Simulation summary

According to DFT (PBEsol), the neutral C_i defect in cubic Ru1 V15 (#221) (cell size N_atoms = 32) has a N(E) within ~0.4 eV of EF of 1.245 states/eV per atom.
At the MS-PBEl level, the Te_Se defect (next to 3 Mo) in orthorhombic Mo3 Nb1 S4 Se4 (#25) (site fraction 1/8) shows a N(E) within ~0.4 eV of EF of 0.327 states/eV per atom.